When the (010) surface plane of Al₂Ga₂PSb₃ (Cm, monoclinic) (8.4 Å film) is calculated with DFT (r2SCAN), the calculated VBM–CBM gap is 1.04 eV.
We ran MGGAC on the (0001) surface of Au2Ga2Sb (P63/mmc) (12.8 Å film) and found that its calculated VBM–CBM gap is 0.00 eV.
When the (100) surface plane of SrLi₂GeS₄ (I-42m, tetragonal) (13.0 Å film) is calculated with hybrid DFT (HSE06), the calculated VBM–CBM gap is 3.42 eV. In experiments on bulk SrLi2GeS4 (tetragonal, I-42m), the band gap is 3.75 eV.
When ZrSc₂O (Cmmm, orthorhombic) is calculated with DFT (r2SCAN), the calculated VBM–CBM gap is 0.00 eV.
When the (11-20) surface of SrAl2 (P6/mmm) (11.6 Å film) is calculated with DFT-PBEsol, the calculated VBM–CBM gap is 0.00 eV.
When the (100) surface of Rh3Cu (I4/mmm) (7.5 Å film) is calculated with DFT-PBEsol, the calculated VBM–CBM gap is 0.00 eV.
We ran DFT-PBEsol on the (110) surface plane of Ru₂BaO₈ (C2/m, monoclinic) (9.4 Å film) and found that its calculated VBM–CBM gap is 0.00 eV.
When the (001) surface plane of AlAg₆ (C2/m, monoclinic) (12.6 Å film) is calculated with hybrid DFT (HSE06), the calculated VBM–CBM gap is 0.00 eV.